First-principles data

[GGA-PBEsol] FeSeS (space group Pmn21): isotropic aggregate VS = 4.278 km/s, elastic Debye temperature θD = 577.1 K